Computed values

A sheet of Ga6Te3Se2S (+6% uniaxial strain along a shortest lattice vector, other dimensions held) was studied in PBE, where its strain-induced change in total energy equals 19.94 meV per atom and its uniaxial membrane stress (negative in compression) equals 3.055 N/m.

PtCu2 (I4/mmm) was studied in PET-OMat-S (machine-learned potential), where its average volume per atom equals 13.1 Å³/atom.